Simulation summary

When TiCp adsorbed on Si/Ti-terminated Ti5Si3(0001) is calculated with rev-vdW-DF2, the shortest bond from adsorbate Ti to surface Si is 2.63 Å, the shortest bond from adsorbate Ti to surface Ti is 2.65 Å, the longest Ti-C bond length within the adsorbate is 2.37 Å and the longest C-C bond length within the adsorbate is 1.43 Å.